formula, case, theory, remark, result
amorphous HfO2 surface with an F coverage of 6.7 nm⁻², "etch step *HfF4 + HF(g) → *HfF4-F + H (on 1 O), where F is shared with Hf (HF splitting its H-F bond), at a site where one Hf atom starts bonded to O at 1.96, O at 2.03, O at 2.03, F at 2.16, F at 2.18, F at 2.25, F at 2.43 Å, 1.19 nm² cell", RPBE//r²SCAN+rVV10, "not checked against measurements; one patch of a glass that a learned potential made; one site of one small amorphous model; other bonds change too; the product isn't quite the equation's; the surface is metastable, as it has a lower form", reaction energy referenced to the separated reactants -0.16 eV
Si(001)-(2×1) with no spectator adsorbates around the reaction site, "reaction CH2* → CH* + H* (decomposition of an adsorbed fragment; the group's H moves to a surface Si atom that is two bonds from its site) bridging the two atoms of one dimer (Si and Si), 2.36 nm² cell", RPBE//r²SCAN+rVV10, r2SCAN+rVV10 missed its lab check on barriers, reverse barrier 1.35 eV